Computed values

Compound & Space group & Case & Theory & Remark & Result & measured \\
\hline
In$_3$Al$_2$B$_3$P$_8$ & #16 & biaxially strained by +1% in the (010) plane & PET-OMAD-S+D3(BJ) (machine-learned potential) & - & strain energy 1.606 meV per atom; avg. in-plane stress (+ = tension) 1.406 GPa & - \\
In$_4$NPAs$_2$ & #156 & at 2 GPa & r²SCAN & - & lattice parameter a 4.048 Å; c lattice constant 13.37 Å; mass per unit volume 5.726 g/cm³; mean nearest-neighbour distance 2.419 Å; shortest bond length from P to its first coordination sphere 2.504 Å; d$_{max}$ from P to its first coordination shell 2.529 Å & - \\
MgTaCo$_4$Ga$_2$ & #123 & +0.75% axial strain in the [110] direction & GGA-PBEsol & - & electronic DOS in a window of about ±0.2 eV centered on the Fermi energy 0.637 states/eV per atom; spin polarisation near the Fermi level 41.99 %; maximum local spin moment 0.294 μB; strain energy 0.121 meV per atom; uniaxial stress (+ tensile, − compressive) 0.596 GPa & - \\
RaCaScBiO$_6$ & #216 & - & HSE06 & - & formation energy per atom -2.38 eV atom⁻¹ & - \\
In3GaAsSb3 & R3m & - & GGA-PBEsol & - & atomic volume 31.5 Å³/atom & - \\
Mn$_4$Ni$_5$ & #139 & - & r²SCAN & not the ground state & electronic DOS in a window of about ±0.2 eV centered on the Fermi energy 0.604 states/eV per atom; spin polarisation near the Fermi level -46.03 %; maximum local spin moment 3.715 μB & - \\
Au6Mn5 & Immm & at 4 GPa & r²SCAN & - & net magnetic moment μ 0.39 μ_B/atom & - \\
Pb$_3$Hg$_2$Sn$_3$S$_8$ & #8 & - & GGA-PBEsol & - & mass per unit volume 7.178 g/cm³; mean nearest-neighbour distance 2.796 Å; lattice parameter a 26.34 Å; lattice constant b 4.042 Å; c lattice constant 7.152 Å; angle β between the conventional lattice vectors a and c 96.48 ° & - \\
In$_8$N$_3$As$_4$Bi & #156 & - & GGA-PBEsol & - & electronic DOS in a window of about ±0.4 eV centered on the Fermi energy 0.213 states/eV per atom & - \\
Co$_8$Al & #139 & ferromagnetic & mBEEF & - & electronic DOS in a window of about ±0.4 eV centered on the Fermi energy 0.582 states/eV per atom; spin polarisation near the Fermi level -48.26 %; maximum local spin moment 1.676 μB & - \\
NiPtAl2 & P4/mmm & - & PET-OMat-S (machine-learned potential) & - & formation energy per atom -0.79 eV atom⁻¹ & - \\
Bi2Se & P-3m1 & - & HSE03 & - & calculated E$_{gap}$ 0.00 eV & - \\
V$_4$Rh$_4$As$_3$P & #6 & - & GGA-PBEsol & - & electronic DOS in a window of about ±0.4 eV centered on the Fermi energy 0.730 states/eV per atom; spin polarisation near the Fermi level 25.80 %; maximum local spin moment 0.876 μB & - \\
FeTe & I4/m & - & r²SCAN & - & net magnetic moment μ 1.51 μ_B/atom & - \\
In$_5$Ga$_3$P$_4$As$_4$ & #8 & biaxially strained by +1.5% in the (010) plane & HSE06 & - & calculated min. direct gap 0.802 eV; strain energy 6.004 meV per atom; avg. in-plane stress (+ = tension) 2.180 GPa & - \\
Sr2AgMg & P21/m & - & GGA-PBEsol & - & electronic DOS in a window of about ±0.2 eV centered on the Fermi energy 0.746 states/eV per atom & - \\
LiVTe$_2$ & #194 & - & GGA-PBEsol & - & bulk modulus B 54 GPa & - \\
BaPb$_2$Te$_2$Se & #71 & - & GGA-PBEsol & doubtful & directional harmonic mean hole mass ⟨1/m$_h$*⟩⁻¹ 0.213 m_e & - \\
C$_{18}$H$_{12}$P$_4$ & #2 & - & rev-vdW-DF2 & - & calculated min. direct gap 1.013 eV & - \\
Mo2WN & P63/mmc & - & mBEEF & - & electronic DOS in a window of about ±0.2 eV centered on the Fermi energy 0.687 states/eV per atom & - \\
GaAl3P3Bi & R3m & - & MACE-MPA-0 (machine-learned potential) & - & elastic modulus C$_{44}$ 27.69 GPa; Poisson's ratio ν$_H$ in the Hill approximation 0.317; isotropic aggregate V$_P$ 5.385 km/s; isotropic aggregate V$_S$ 2.788 km/s; θ$_D$ from the mean sound velocity 325.1 K & - \\
AlV$_3$C$_2$N$_2$ & #187 & - & GGA-PBEsol & - & electronic DOS in a window of about ±0.2 eV centered on the Fermi energy 0.599 states/eV per atom; spin polarisation near the Fermi level -1.15 %; maximum local spin moment 0.243 μB & - \\
Ni$_6$BBi$_2$ & #225 & -1% axial strain in the [110] direction & GGA-PBEsol & - & atomic volume 12.8 Å³/atom & - \\
Al₂CaIn₂SrTe₈ & P422 & - & mBJ & - & directional harmonic mean hole mass ⟨1/m$_h$*⟩⁻¹ 0.633 m_e & - \\
CaSnBi$_2$O$_8$ & #44 & - & MACE-MPA-0+D3(BJ) (machine-learned potential) & - & isotropic aggregate V$_S$ 2.317 km/s; θ$_D$ from the mean sound velocity 321.1 K & - \\
Rb$_3$MnO$_4$ & #121 & - & GGA-PBEsol & - & atomic volume 20.4 Å³/atom & - \\
InAl5As4Sb2 & P3m1 & - & PET-OMAD-S (machine-learned potential) & - & elastic modulus C$_{44}$ 25.34 GPa; Poisson's ratio ν$_H$ in the Hill approximation 0.291; empirically estimated Vickers hardness 4.256 GPa; isotropic aggregate V$_P$ 4.721 km/s; isotropic aggregate V$_S$ 2.565 km/s; θ$_D$ from the mean sound velocity 289.0 K & - \\
Rh5Ni & P4/mmm & - & LDA & - & electronic DOS in a window of about ±0.2 eV centered on the Fermi energy 1.453 states/eV per atom & - \\
LaPdAs & #109 & - & r²SCAN & - & atomic volume 22.8 Å³/atom & - \\
CsAlSe$_2$O$_8$ & #164 & at 8 GPa & GGA-PBEsol & - & m$_e$* 0.50 m_e & - \\
silicon diselenide & #72 & - & vdW-DF2 & - & calculated E$_{gap}$ 2.04 eV & SiSe2 (phase not stated): band gap = 2.4 eV \\
Sr$_2$PI & #166 & - & PET-OMat-S (machine-learned potential) & - & atomic volume 35.2 Å³/atom & - \\